DFT results

r2SCAN meta-GGA run on Zn6RuMg2 [C2/m] finished: wavelength (dip in reflectance) = 540 nm, reflectance (dip in reflectance) = 59 %